Computed values

Compound, Case, Theory, Remark, Transition level above valence band of 4H-SiC (+2/+1) [eV]
regular near-interfacial C-C bond in SiO2-on-4H-SiC model 4 (polar basal planes), "1.1 Å into the 4H-SiC from interface 1, the Si face, (0001), of 4H-SiC against SiO2, at a site bonded to 1 C + 3 Si", HISS, one site in one model; a metastable level in HSE06; the defect moves or rebonds away from this site; the same calculation in HSE06 missed its lab check, 1.22